r2SCAN+rVV10 run on C12H22N10O8 (P-1) finished: effective mass of electrons along the crystallographic a axis = 0.77 m_e
DFT (r2SCAN) run on Cs2Rb3KF6 (C2/m) finished: electron effective mass at 15° from c* = 0.48 m_e, electron mass transverse to that direction = 0.47 m_e
r2SCAN+rVV10 run on C4H14F5N2Sc (Ibam, orthorhombic) finished: electron mass parallel to the c-axis = 1.6 m_e
r2SCAN+rVV10 run on C4H8N10O4 (P2_1/c, monoclinic) finished: effective mass of electrons along the crystallographic a axis = 2.6 m_e, effective mass of electrons along the ab-plane normal = 16 m_e, me* along b = 18 m_e
r2SCAN+rVV10 run on Rb2Pu2ZrTe6 (C2/m, monoclinic) finished: me* along b = 23 m_e
DFT (r2SCAN) run on SrZnTeO5 (C2/c) finished: me* at 12° from c = 0.40 m_e, electron mass transverse to that direction = 0.36 m_e
r2SCAN+rVV10 run on CsTmZnSe3 (Cmcm) finished: effective mass of electrons along the crystallographic a axis = 0.24 m_e, electron mass parallel to the c-axis = 1.3 m_e, me* along b = 2.1 m_e
r2SCAN+rVV10 run on K3Y3ZrS8 (R-3m, rhombohedral) finished: effective mass of conduction electrons within the a–b plane = 0.63 m_e, electron mass parallel to the c-axis = 1.6 m_e
r2SCAN+U run on BaSmFe2O5 (P4/mmm, tetragonal) finished: effective mass of conduction electrons within the a–b plane = 8.8 m_e, electron mass parallel to the c-axis = 6.1 m_e
r2SCAN+rVV10 run on CsAgSnBr6 (P312, trigonal) finished: effective mass of conduction electrons within the a–b plane = 1.8 m_e, electron mass parallel to the c-axis = 1.1 m_e
r2SCAN+U run on AcUZrO6 (P-31c) finished: effective mass of conduction electrons within the a–b plane = 5.2 m_e, electron mass parallel to the c-axis = 30 m_e
DFT (r2SCAN) run on NdPuZn2Sb2O2 (P4mm, tetragonal) finished: effective mass of conduction electrons within the a–b plane = 14 m_e, electron mass parallel to the c-axis = 29 m_e
r2SCAN+rVV10 run on RbCuBr6 (P-1, triclinic) finished: me* at 6° from [1−1−1] = 0.35 m_e, me* at 13° from [01−1] = 0.56 m_e, me* at 20° from [111] = 11 m_e
DFT (r2SCAN) run on Sr2Nb2O7 (Cmc21) finished: effective mass of electrons along the crystallographic a axis = 0.65 m_e, electron mass parallel to the c-axis = 2.2 m_e, me* along b = 5.7 m_e
DFT (r2SCAN) run on YSeS (Immm, orthorhombic) finished: me* along b = 0.095 m_e, effective mass of electrons along the crystallographic a axis = 7.8 m_e, electron mass parallel to the c-axis = 21 m_e
r2SCAN+rVV10 run on Li4Dy3HoTe8 (R-3m, rhombohedral) finished: effective mass of conduction electrons within the a–b plane = 0.36 m_e, electron mass parallel to the c-axis = 0.49 m_e
r2SCAN+rVV10 run on Rb2Th(SH)2S2 (C2/m, monoclinic) finished: electron mass parallel to the c-axis = 0.62 m_e, me* along b = 0.73 m_e, electron effective mass m* parallel to the reciprocal axis a* = 26 m_e
r2SCAN+rVV10 run on C11H10CrO3 (P21/m) finished: me* at 4° from c = 2.4 m_e, me* along b = 2.7 m_e, effective mass of conduction electrons along a direction inclined 4° to the reciprocal lattice vector a* = 3.5 m_e
r2SCAN+U run on Mn6O11F (P1, triclinic) finished: conduction-band effective mass at 21° from the a axis = 1.0 m_e, me* at 23° from [1−10] = 2.1 m_e, electron effective mass at 15° from c* = 12 m_e
r2SCAN+rVV10 run on Ca3P2 (calcium phosphide) (C2/m, monoclinic) finished: me* along b = 1.0 m_e, conduction-band effective mass at 4° from the a axis = 1.5 m_e, electron effective mass at 4° from c* = 5.7 m_e
r2SCAN+rVV10 run on CsAgI2 (I4/mcm) finished: effective mass of conduction electrons within the a–b plane = 0.42 m_e, electron mass parallel to the c-axis = 0.25 m_e
DFT (r2SCAN) run on Ca2Al2O5 (dicalcium aluminate) (Fmmm, orthorhombic) finished: me* along b = 0.47 m_e, effective mass of electrons along the crystallographic a axis = 0.50 m_e, electron mass parallel to the c-axis = 0.51 m_e
DFT (r2SCAN) run on KAtO3 (R3m, rhombohedral) finished: effective mass of conduction electrons within the a–b plane = 0.37 m_e, electron mass parallel to the c-axis = 0.33 m_e
r2SCAN+U+rVV10 run on MnC6O6N2H6S2F6 (P-1, triclinic) finished: me* at 22° from [110] = 4.0 m_e, me* at 4° from [1−10] = 7.5 m_e